Computed values

Formula; Symmetry; System; Method; Result
NbFe4Au; F-43m; -; MACE-MPA-0 (machine-learned potential); "longitudinal speed of sound in a polycrystal 5.265 km/s; transverse speed of sound in a polycrystal 2.851 km/s; elastic Debye temperature 398.6 K"
monoclinic Rb4RuO4 (rubidium ruthenium oxide); C2/m; -; DFT-HSE06; largest spin moment on one atom 1.144 μB
orthorhombic intermetallic Ag5Au; Pmmm; -; EAM (force field); highest zone-centre vibration of the computed cell 173.7 cm⁻¹
B11 TiAg; P4/nmm; uniaxial strain ∥ [110]: +0.8%; EAM (force field); "energy relative to the unstrained cell 0.193 meV/atom; uniaxial stress, positive in tension 0.313 GPa"